Simulation summary

Within MACE-MPA-0 (machine-learned potential), Ba2AuO2Cl (R-3m, #166) ((11-20) in-plane biaxial strain of +2%) is found to have an E_strain of 3.736 meV atom⁻¹ and a mean biaxial stress (tension positive) of 1.079 GPa.